Crystal	Symmetry	System	Theory	Remark	Result
Y-Sc-Ag compound YScAg4	P4/mmm, #123	(110) face, 10.1 Å film	r2SCAN+rVV10	-	workfunction 3.89 eV
CaScCuSe3	P21/m	-	r2SCAN+D3(BJ)	-	mh* (harmonic average over directions) 0.677 m0
strontium titanium aluminum oxide (Sr2TiAlO6)	Fm-3m, #225	neutral vacancy on the titanium sublattice, 40-atom cell, from the pure elements	MS1	doubtful: it includes the strain energy of another functional's geometry	E_form 17.01 eV
LaWN2	C2/m	-	HISS	-	DOS within ~0.4 eV of EF 0.263 states/eV per atom
MnNi4Ge	-	(100) film, about 11 Å thick (on the ordered crystal's own axes), with Pd for the outermost Ni	HSE06	-	magnetic moment 0.92 μB/atom
Ti-Nb-Mo compound TiNb2Mo3	Amm2, #38	-	PBEsol	-	lowest Γ-point phonon frequency excluding acoustic modes (imaginary reported as negative) 142.3 cm-1
Sc-Zr-In compound ScZrIn	P6_3/mmc, #194	substitutional tin impurity at the indium site, 1 in 12	HSE06	doubtful: the cells may differ in a second way, such as a distortion that only some of them made, so their differences needn't come from the stated change	DOS within ~0.4 eV of EF 0.798 states/eV per atom
titanium rhodium germanide (TiRh2Ge)	I4/mmm, #139	-	r2SCAN	-	average volume per atom 14.1 Å³ per atom
Sr2YScAu4Zn4	C2/m, #12	-	SevenNet-l3i5 (machine-learned potential)	-	VRH shear modulus G 15.38 GPa; isotropic Young's modulus in the Voigt–Reuss–Hill (VRH) scheme 42.10 GPa; highest zone-center phonon frequency of the computed cell 167.8 cm-1; energy of mixing ΔE_mix (reference states: SrYAu2Zn2 and SrScAu2Zn2, both in space group P-3m1) 3.644 meV atom⁻¹; VRH Poisson's ratio 0.368; aggregate compressional wave velocity VP 3.000 km s⁻¹
Ag2NiGaF8	Cmmm	-	r2SCAN	-	a-axis length 7.116 Å; lattice constant b 7.456 Å; cell parameter along the c axis 6.107 Å; D_calc 5.085 g/cm3; average nearest-neighbor distance ⟨dNN⟩ 1.955 Å; minimum distance between any two atoms 1.883 Å
strontium orthostannate (Sr2SnO4)	P4_2/ncm, #138	substitutional iron impurity at the tin site, 1 in 4	PBEsol	-	substitution energy E_sub 1.67 eV
barium lanthanum oxide (Ba4LaO5)	I4, #79	-	PBEsol	-	DOS within ~0.4 eV of EF 0.212 states/eV per atom
InSbTe4	C2/m	(100) surface, 11.1 Å film	r2SCAN	-	DOS within ~0.2 eV of EF 0.562 states/eV per atom
hafnium tantalum boride (HfTaB4)	P6/mmm, #191	substitutional zirconium impurity at the hafnium site, 1 in 4	r2SCAN+rVV10	-	substitution energy E_sub 0.00 eV
Ga2AlAs2Sb	Pm	neutral As vacancy (site 2 of 4), 24-atom cell, from the pure elements	HSE06	doubtful: it includes the strain energy of another functional's geometry	E_form 3.98 eV
Ta-Mo-Pt compound TaMo5Pt10	Immm, #71	-	EAM (force field)	-	VRH shear modulus G 31.24 GPa; isotropic Young's modulus in the Voigt–Reuss–Hill (VRH) scheme 88.89 GPa; highest zone-center phonon frequency of the computed cell 191.8 cm-1; VRH Poisson's ratio 0.423; aggregate compressional wave velocity VP 3.664 km s⁻¹; transverse acoustic velocity vT in polycrystalline form 1.341 km s⁻¹